CaPbGa2O5 [Cm]
functional: WC
remark: doubtful: it includes the strain energy of another functional's geometry
energy of mixing from Ca2Ga2O5 and Pb2Ga2O5 in the Ima2 structure: 11.24 meV/atom